Simulation summary

With phonons alone in r2SCAN, at 300 K, we obtain for YMgAlB6 [Pmma, orthorhombic] (spin-orbit: if heavy) a phonon-limited resistivity at 300 K of 7.01 μΩ cm and a mean free path of electrons at 300 K in r2SCAN, with any correction for spin-orbit coupling of 32.5 nm.